tetragonal PaMnFeP₂ (#119) by DFT-r2SCAN -> imaginary dielectric function ε2 (interband only) at 3 eV 16, imaginary dielectric function ε2 (interband only) at 5 eV 10
tetragonal V₂Ni₉Zn (#123) by DFT-r2SCAN -> imaginary dielectric function ε2 (interband only) at 0.5 eV 43, imaginary dielectric function ε2 (interband only) at 0.75 eV 71, imaginary dielectric function ε2 (interband only) at 1 eV 69, imaginary dielectric function ε2 (interband only) at 1.25 eV 61, imaginary dielectric function ε2 (interband only) at 1.5 eV 63, imaginary dielectric function ε2 (interband only) at 2 eV 42
orthorhombic Sr₃Mg₂Ga₉ (#71) by DFT-r2SCAN -> imaginary dielectric function ε2 (interband only) at 0.5 eV 62, imaginary dielectric function ε2 (interband only) at 0.75 eV 35, imaginary dielectric function ε2 (interband only) at 1 eV 26, imaginary dielectric function ε2 (interband only) at 1.25 eV 24, imaginary dielectric function ε2 (interband only) at 1.5 eV 23, imaginary dielectric function ε2 (interband only) at 2 eV 31
cubic Mg₁₆ZnAl₁₂ (#217) by DFT-r2SCAN -> imaginary dielectric function ε2 (interband only) at 0.5 eV 141, imaginary dielectric function ε2 (interband only) at 0.75 eV 117, imaginary dielectric function ε2 (interband only) at 1 eV 100, imaginary dielectric function ε2 (interband only) at 1.25 eV 79, imaginary dielectric function ε2 (interband only) at 1.5 eV 58, imaginary dielectric function ε2 (interband only) at 2 eV 25
Pt3Cu2 (R-3m) by DFT-r2SCAN -> imaginary dielectric function ε2 (interband only) at 0.5 eV 85, imaginary dielectric function ε2 (interband only) at 0.75 eV 58, imaginary dielectric function ε2 (interband only) at 1 eV 40, imaginary dielectric function ε2 (interband only) at 1.25 eV 32, imaginary dielectric function ε2 (interband only) at 1.5 eV 23, imaginary dielectric function ε2 (interband only) at 2 eV 16
hexagonal Zr₅Au₃B (#193) by DFT-r2SCAN -> imaginary dielectric function ε2 (interband only) at 3 eV 11, imaginary dielectric function ε2 (interband only) at 5 eV 10
orthorhombic Pd₆Cu₅Te (#71) by DFT-r2SCAN -> imaginary dielectric function ε2 (interband only) at 0.5 eV 90, imaginary dielectric function ε2 (interband only) at 0.75 eV 58, imaginary dielectric function ε2 (interband only) at 1 eV 41, imaginary dielectric function ε2 (interband only) at 1.25 eV 33, imaginary dielectric function ε2 (interband only) at 1.5 eV 27, imaginary dielectric function ε2 (interband only) at 2 eV 18
Rh2MnIn (P4/mmm) by DFT-r2SCAN -> imaginary dielectric function ε2 (interband only) at 3 eV 11, imaginary dielectric function ε2 (interband only) at 5 eV 8.4
tetragonal ZnGa₃Al₁₂ (#123) by DFT-r2SCAN -> imaginary dielectric function ε2 (interband only) at 0.5 eV 202, imaginary dielectric function ε2 (interband only) at 0.75 eV 84, imaginary dielectric function ε2 (interband only) at 1 eV 33, imaginary dielectric function ε2 (interband only) at 1.25 eV 18, imaginary dielectric function ε2 (interband only) at 1.5 eV 25, imaginary dielectric function ε2 (interband only) at 2 eV 29
tetragonal SrScPt₂Zn (#119) by DFT-r2SCAN -> imaginary dielectric function ε2 (interband only) at 3 eV 11, imaginary dielectric function ε2 (interband only) at 5 eV 7.9
monoclinic Pd₂ZnSi₂ (#12) by DFT-r2SCAN -> imaginary dielectric function ε2 (interband only) at 0.5 eV 13, imaginary dielectric function ε2 (interband only) at 0.75 eV 14, imaginary dielectric function ε2 (interband only) at 1 eV 11, imaginary dielectric function ε2 (interband only) at 1.25 eV 14, imaginary dielectric function ε2 (interband only) at 1.5 eV 17, imaginary dielectric function ε2 (interband only) at 2 eV 23
cubic BaPdSi (#198) by DFT-r2SCAN -> imaginary dielectric function ε2 (interband only) at 0.5 eV 27, imaginary dielectric function ε2 (interband only) at 0.75 eV 27, imaginary dielectric function ε2 (interband only) at 1 eV 25, imaginary dielectric function ε2 (interband only) at 1.25 eV 23, imaginary dielectric function ε2 (interband only) at 1.5 eV 15, imaginary dielectric function ε2 (interband only) at 2 eV 18
LaZnGa2 (Cmcm) by DFT-r2SCAN -> imaginary dielectric function ε2 (interband only) at 3 eV 16, imaginary dielectric function ε2 (interband only) at 5 eV 9.1
orthorhombic CaCu₅P₂ (#71) by DFT-r2SCAN -> imaginary dielectric function ε2 (interband only) at 0.5 eV 29, imaginary dielectric function ε2 (interband only) at 0.75 eV 24, imaginary dielectric function ε2 (interband only) at 1 eV 19, imaginary dielectric function ε2 (interband only) at 1.25 eV 12, imaginary dielectric function ε2 (interband only) at 1.5 eV 7.8, imaginary dielectric function ε2 (interband only) at 2 eV 6.1
orthorhombic Ti₂IrPt₅ (#55) by DFT-r2SCAN -> imaginary dielectric function ε2 (interband only) at 3 eV 34, imaginary dielectric function ε2 (interband only) at 5 eV 7.3
hexagonal HfMn₃B₂ (#191) by DFT-r2SCAN -> imaginary dielectric function ε2 (interband only) at 3 eV 15, imaginary dielectric function ε2 (interband only) at 5 eV 9.9